cubic C1 Ti1 (Fm-3m), chlorine atoms randomly occupying carbon lattice sites, c = 12.0/100 per lattice site, or 24% relative to C sites only; PBEsol; root-mean-square displacement of the atoms from their lattice sites: 0.21 Å; largest principal strain against the perfect crystal at equal volume (in any cell, uncertain by up to 2 points): 0.7 %
Te1 Zn1, substitutional N impurity at the Te site; DD-RSH-CAM (remark: this method missed its lab check); highest stable charge: 0.00 e; lowest stable charge: -1 e
grain boundary diffusion of O along the Σ5 (310)[001] symmetric tilt grain boundary in fcc Cu; PBEsol (remark: the same calculation in r2SCAN missed its lab check); migration barrier of the interstitial O (along [001]): 0.32 eV; migration barrier of the interstitial O (along [1-30]): 0.71 eV
pair of neutral V and Ni atoms in vacuum, lowest electronic state found, relative to the separated-atom limit; scalar-relativistic ωB97M-V (remark: not checked against measurements); interaction energy (0.2 Å apart): 11730.9 eV; interaction energy (0.25 Å apart): 7115.2 eV; interaction energy (0.3 Å apart): 4567.2 eV; interaction energy (0.35 Å apart): 3095.4 eV; interaction energy (0.4 Å apart): 2196.1 eV; interaction energy (0.45 Å apart): 1575.7 eV
bond scission of adsorbed SiICH3 that gives CH3* and SiI* on Si-terminated WSi2(112) with the tetragonal crystal structure; RPBE//rev-vdW-DF2 (remark: not checked against measurements); reaction energy (each species adsorbed separately): -0.32 eV
monoclinic Hf1 O4 Zr1 (P2_1), substitutional Sb impurity at the Zr site, ordered phase of the alloy; HSE06 (remark: this method missed its lab check); highest stable charge: 1 e; lowest stable charge: -1 e
hydroxylated α-cristobalite SiO2(101) (single silanols, 4.9 OH/nm²), band of the bend of OH bonded to Si (the highest in wavenumber of 3 such; one mode per cell) at the reacting site before the step Hf-O-H* + ZrCl4 → Hf-O-ZrCl3* + HCl (earlier: HfCl4 binds at O-H and loses Cl as HCl, then H2O replaces the grafted group's Cl with OH, releasing HCl (three times)), in-plane cell area of 1.6 nm²; r2SCAN+rVV10 (remark: not checked against measurements); infrared intensity (per cell, field normal to the surface): 44 km/mol
first transition state in the aqueous cleavage of the Y-O bond of Y(OH)2(H2O)-OSi(OH)3 (a cluster model of a silicate of Y) by F⁻, 3 further explicit waters, etchant at 1 mol/L, a path on which the metal first binds the new group; at this point: Y-F forms; ωB97M-V/SMD//B3LYP-D4; Y-O Wiberg bond order (bond to the leaving group): 0.53; intrinsic atomic orbital charge on the central Y: 1.48 e; intrinsic atomic orbital charge on the leaving O: -1.01 e; Y-F Wiberg bond order (forming bond): 0.10